When one impact of a neutral 25 eV He atom on rearranged amorphous Si3N4 with NH2 and NH groups (incident along the normal, aimed at a point 0.1 Å from the highest Si atom, on a line that passes 0.60 Å from H 0.7 Å above the top and 0.66 Å from N at the top, slab at 0 K, at the moment of the greatest force on the projectile) is calculated with PBEsol on r²SCAN geometries (remark: not checked against measurements; one trajectory, not a mean; a learned potential made the glass), the potential energy (relative to the slab at rest and the projectile far away) is 10.20 eV.

When one impact of a neutral 25 eV Ar atom on Si-CH3-capped amorphous SiO2 with 4.1 groups per nm² (incident along the normal, on a line that passes 0.98 Å from H 1.2 Å above the top and 1.54 Å from H 1.4 Å above the top, slab at 0 K, at the moment of the greatest force on the projectile) is calculated with PBEsol on r²SCAN geometries (remark: not checked against measurements; one trajectory, not a mean; a learned potential made the glass), the potential energy (relative to the slab at rest and the projectile far away) is 10.06 eV.

When one impact of a neutral 5 eV Cl atom on Si(100)-(2×1) surface with all dimers doubly occupied by Br (one per dimer atom) (incident along the normal, on a line that passes 0.93 Å from Br 2.1 Å above the top and 0.70 Å from Si at the top, slab at 0 K, at the moment of the greatest force on the projectile) is calculated with RPBE on r²SCAN geometries (remark: not checked against measurements; one trajectory, not a mean), the potential energy (relative to the slab at rest and the projectile far away) is 2.82 eV.

When one impact of a neutral 25 eV He atom on bare W(100) surface (incident along the normal, on a line that passes 1.16 Å from W at the top and 1.63 Å from W at the top, slab at 0 K, at the moment of the greatest force on the projectile) is calculated with PBEsol on r²SCAN geometries (remark: not checked against measurements; one trajectory, not a mean), the potential energy (relative to the slab at rest and the projectile far away) is 21.53 eV.

When one impact of a neutral 50 eV Ar atom on bare Mo(110) surface (incident at 55° from the normal, on a line that passes 1.26 Å from Mo at the top and 1.00 Å from Mo at the top, slab at 0 K, at the moment of the greatest force on the projectile) is calculated with PBEsol on r²SCAN geometries (remark: not checked against measurements; one trajectory, not a mean), the potential energy (relative to the slab at rest and the projectile far away) is 17.80 eV.

When one impact of a neutral 25 eV Ar atom on fluorinated m-HfO2(-111) (18.3 F nm⁻²) after 2.3 nm⁻² O → 2 F exchanges (incident along the normal, on a line that passes 1.32 Å from F 1.0 Å above the top and 0.56 Å from Hf 0.5 Å below the top, slab at 0 K, at the moment of the greatest force on the projectile) is calculated with RPBE on r²SCAN geometries (remark: not checked against measurements; one trajectory, not a mean), the potential energy (relative to the slab at rest and the projectile far away) is 11.89 eV.

When one impact of a neutral 50 eV Ar atom on free-standing single-layer graphene (incident along the normal, aimed at a point 0.1 Å from the middle of the widest gap between the top atoms, on a line that passes 1.32 Å from C at the top and 1.36 Å from C at the top, slab at 0 K, at the moment of the greatest force on the projectile) is calculated with r2SCAN (remark: not checked against measurements; one trajectory, not a mean), the potential energy (relative to the slab at rest and the projectile far away) is 21.26 eV.

We ran PBEsol on r²SCAN geometries on one impact of a neutral 25 eV Ar atom on initially bare TiN(100), after 5.6 exchanges per nm² of N for O (incident along the normal, on a line that passes 1.02 Å from O at the top and 1.35 Å from Ti 0.2 Å below the top, slab at 0 K, at the moment of the greatest force on the projectile) (remark: not checked against measurements; one trajectory, not a mean) and found that its potential energy (relative to the slab at rest and the projectile far away) is 11.28 eV.